Computed values

VCuF7 [No. 2] | r²SCAN+U | magnetic moment 0.0 μB/atom
ZnBiO2Cl [No. 4] | HSE06+D3 | magnetic moment 0.0 μB/atom
AuNiKF6 [No. 119] | r²SCAN+U | magnetic moment 0.0 μB/atom
Rb2MnCl6 [Fm-3m] | r²SCAN+U+rVV10 | magnetic moment 0.0 μB/atom